Ti3Zn3O (Fd-3m) / r2SCAN / number of 3d electrons per titanium atom in filled states 3.0 / centre of gravity of the occupied Ti 3d states with respect to the Fermi energy -1.62 eV / number of 3d electrons per zinc atom in filled states 9.9 / centre of gravity of the occupied Zn 3d states with respect to the Fermi energy -7.52 eV / number of 2p electrons per oxygen atom in filled states 4.9 / centre of gravity of the occupied O 2p states with respect to the Fermi energy -7.40 eV